Task: estimate the ωB97M-V//ωB97X-D3(BJ) result for the gas-phase ion-pair formation e⁻ + HfCp2F → HfCp2⁺ + F⁻ + e⁻ (remark: not checked against measurements).
Answer: thermochemical onset at 0 K 8.78 eV